DFT results

Sr2Rh3CuGa4 (space group P-4m2, tetragonal), neutral H interstitial, 30 atoms/cell / vdW-DF-cx / near-Fermi-level density of states (DOS, window half-width ≈ 0.4 eV) 0.507 states/eV per atom
Hf5In (space group P4/mmm, tetragonal), neutral He interstitial, 24 atoms/cell / vdW-DF3-opt2 / near-Fermi-level density of states (DOS, window half-width ≈ 0.4 eV) 1.018 states/eV per atom
Cr2GaC (chromium gallium carbide) (space group R-3m, rhombohedral) / GGA-PBEsol / near-Fermi-level density of states (DOS, window half-width ≈ 0.4 eV) 0.913 states/eV per atom / DOS spin polarization near EF 1.64 % / maximum local spin moment 0.660 Bohr magnetons
Au7Zn (space group Fm-3m, cubic), Ga incorporated on the Zn sublattice, 1 of 4 replaced / r²SCAN / near-Fermi-level density of states (DOS, window half-width ≈ 0.4 eV) 0.303 states/eV per atom
Y2ZnAl3 (space group Fmmm, orthorhombic), neutral Zn monovacancy, 36 atoms/cell / GGA-PBEsol / near-Fermi-level density of states (DOS, window half-width ≈ 0.4 eV) 0.541 states/eV per atom
Cs2PdCuCl6 (space group I4/mmm, tetragonal), neutral Cl monovacancy (next to 1 Cu and 1 Pd), 30 atoms/cell / r²SCAN+SOC / near-Fermi-level density of states (DOS, window half-width ≈ 0.4 eV) 0.259 states/eV per atom
Ge13C (space group I-4m2), neutral Ge vacancy (site 2 of 7), 28-atom cell / GGA-PBEsol / near-Fermi-level density of states (DOS, window half-width ≈ 0.4 eV) 0.211 states/eV per atom
Sc4ZrAg3 (space group P4/mmm, tetragonal), Au incorporated on the Ag sublattice (14-fold site), 1 of 12 replaced / SOGGA11 / near-Fermi-level density of states (DOS, window half-width ≈ 0.4 eV) 1.044 states/eV per atom
TaMoIr2 (space group P4/mmm) / HSE06 / near-Fermi-level density of states (DOS, window half-width ≈ 0.4 eV) 0.572 states/eV per atom
Rb2NaHgF6 (space group Fm-3m), O substituting for F, 1 in 24 / rev-vdW-DF2 (remark: doubtful: the cells may differ in a second way, such as a distortion that only some of them made, so their differences needn't come from the stated change) / near-Fermi-level density of states (DOS, window half-width ≈ 0.4 eV) 0.503 states/eV per atom
BaIr2Sn2 (space group Cmme, orthorhombic) / GGA-PBEsol / near-Fermi-level density of states (DOS, window half-width ≈ 0.4 eV) 0.585 states/eV per atom
2H-TaSe2 (space group P63/mmc) / TASK / near-Fermi-level density of states (DOS, window half-width ≈ 0.4 eV) 0.592 states/eV per atom
V12CuGe3 (space group Pmmm, orthorhombic) / GGA-PBEsol / near-Fermi-level density of states (DOS, window half-width ≈ 0.4 eV) 1.286 states/eV per atom
Zr5Al3 (space group I4/mcm, tetragonal) / GGA-PBEsol / near-Fermi-level density of states (DOS, window half-width ≈ 0.4 eV) 1.094 states/eV per atom
SrCa4Ag2 (space group P21/m), neutral Sr vacancy, 28-atom cell / GGA-PBEsol / near-Fermi-level density of states (DOS, window half-width ≈ 0.4 eV) 0.854 states/eV per atom
Ti4Co7Ge6 (space group Im-3m, cubic) / HSE06 / near-Fermi-level density of states (DOS, window half-width ≈ 0.4 eV) 0.631 states/eV per atom
LaRh6Sn4 (space group P-6m2, hexagonal), Pb incorporated on the Sn sublattice (9-fold site), 1 of 12 replaced / HSE12s / near-Fermi-level density of states (DOS, window half-width ≈ 0.4 eV) 0.328 states/eV per atom
MgIn2Bi (space group P4/mmm), neutral C interstitial, 32-atom cell / r²SCAN+D4+SOC / near-Fermi-level density of states (DOS, window half-width ≈ 0.4 eV) 0.393 states/eV per atom
RhPtGe (space group F-43m, cubic), neutral Rh-on-Ge antisite defect, 24 atoms/cell / HSE06 / near-Fermi-level density of states (DOS, window half-width ≈ 0.4 eV) 0.389 states/eV per atom
Ba2IrO4 (space group I4/mmm, tetragonal), Cs incorporated on the Ba sublattice, dopant: Cs, 25% / GGA-PBEsol / near-Fermi-level density of states (DOS, window half-width ≈ 0.4 eV) 0.567 states/eV per atom
Nb6Mo5Mn (space group Immm), neutral Mn-on-Mo antisite (site 1 of 3), 24-atom cell / r²SCAN / near-Fermi-level density of states (DOS, window half-width ≈ 0.4 eV) 0.657 states/eV per atom
HfPtSe2Te2 (space group P-3m1, trigonal), I incorporated on the Te sublattice, 1 of 8 replaced / vdW-DF-cx / near-Fermi-level density of states (DOS, window half-width ≈ 0.4 eV) 0.306 states/eV per atom
Hf2TaNb3C6 (space group P-3m1, trigonal) / HSE06 / near-Fermi-level density of states (DOS, window half-width ≈ 0.4 eV) 0.269 states/eV per atom
Mg6AuZn (space group C2/m), Pt substituting for Au, 1 in 4 / r²SCAN / near-Fermi-level density of states (DOS, window half-width ≈ 0.4 eV) 0.303 states/eV per atom
TiNi3Si8 (space group R-3m) / r²SCAN / near-Fermi-level density of states (DOS, window half-width ≈ 0.4 eV) 0.354 states/eV per atom
Y2NiGe6 (space group Pm, monoclinic) / vdW-DF3-opt2 / near-Fermi-level density of states (DOS, window half-width ≈ 0.4 eV) 0.289 states/eV per atom
Rh2Al5 (space group P6_3/mmc, hexagonal), Cd incorporated on the Al sublattice (next to 6 Al and 6 Rh), 1 of 20 replaced / SCAN / near-Fermi-level density of states (DOS, window half-width ≈ 0.4 eV) 0.241 states/eV per atom
Nb4SnC2P (space group P-6m2, hexagonal) / r²SCAN / near-Fermi-level density of states (DOS, window half-width ≈ 0.4 eV) 0.415 states/eV per atom
GaAl3N2As2 (space group P3m1, trigonal), Si incorporated on the As sublattice (next to 4 Al), 1 of 8 replaced / r²SCAN / near-Fermi-level density of states (DOS, window half-width ≈ 0.4 eV) 0.119 states/eV per atom
MgAu2Sn (space group P4/mmm, tetragonal), In incorporated on the Au sublattice, 1 of 16 replaced / GGA-PBEsol / near-Fermi-level density of states (DOS, window half-width ≈ 0.4 eV) 0.350 states/eV per atom
Mg5Pt20Zn13Sn2 (space group P1), far pair / BEEF-vdW / near-Fermi-level density of states (DOS, window half-width ≈ 0.4 eV) 0.229 states/eV per atom
TaPt12In3 (space group P4/mmm, tetragonal), Zn incorporated on the In sublattice (site 1 of 2), 1 of 6 replaced / BEEF-vdW / near-Fermi-level density of states (DOS, window half-width ≈ 0.4 eV) 0.549 states/eV per atom